Task: estimate the r²SCAN+rVV10 result for the CsLa4InTe4(113) surface [P2/m, #10].
Answer: vacuum work function 3.18 eV

Task: estimate the r²SCAN+U result for Y2WMoO6 [P2_1/c, #14].
Answer: mean atomic volume 12.4 Å³/atom

Q: What does r²SCAN+rVV10 give for In2AlN3 [Cmc2_1, #36]?
A: The G-modulus is 77 GPa and the Young's modulus (Y) is 199 GPa.

Task: estimate the r²SCAN result for Cs3HgInTeS3 [P2_1/c, #14].
Answer: theoretical density 4.52 g/cm^3, energy relative to the most stable decomposition products 28 meV per atom and cohesive energy (E_coh) 2.84 eV per atom

Task: estimate the r²SCAN result for the (311) surface of MoBe2 [Fd-3m].
Answer: vacuum work function 4.42 eV

Task: estimate the r²SCAN+rVV10 result for the LaY3Se4(10-16) surface [P6_3/mmc, #194] (remark: perhaps lowered by a distortion).
Answer: γ_surf 0.94 J/m2

Q: What does r²SCAN give for LiPd3H4 [Pm-3m, #221]?
A: The computed electronic band gap is 0.00 eV.

Task: estimate the r²SCAN result for LiReO3 [Im-3].
Answer: mean atomic volume 10.2 Å³/atom

Task: estimate the a search for surface states (r²SCAN) result for BeHfN2 [P3m1].
Answer: computed total in-gap energy width of surface states 0.13 eV, computed in-gap extent of occupied surface states above the bulk VBM 0.00 eV and computed extent of unoccupied surface states into the band gap 0.13 eV

Q: What does r²SCAN give for ZnSi7P2 [I-4m2, #119]?
A: The K0 is 95 GPa.

Q: What does r²SCAN give for LiMgBeAl2PTe4 [P2_1, #4]?
A: The computed electronic band gap is 2.60 eV.

Q: What does r²SCAN give for Cr2B9P13 [P3m1, #156]?
A: The G-modulus is 149 GPa and the Young's modulus (Y) is 342 GPa.

Task: estimate the r²SCAN result for the NaLa(CN2)2(101) surface [I422, #97].
Answer: valence band maximum below the vacuum level 5.13 eV

Q: What does G0W0@r²SCAN, with the vacuum from r²SCAN give for the Sr4Sm4Ga3AlO16(001) surface [C2, #5] (against: CdTe) (remark: 4f levels left out)?
A: The G0W0 ionization potential is 5.82 eV and the EA (G0W0) is -0.43 eV.

Task: estimate the r²SCAN result for the (11-20) surface of Cs2KYH6 [R-3m] (remark: perhaps lowered by a distortion).
Answer: γ_surf 0.20 J/m2

Q: What does r²SCAN give for the (111) surface of Rb3NbO4 [P213] (remark: may be polar)?
A: The γ_surf is 0.34 J/m2.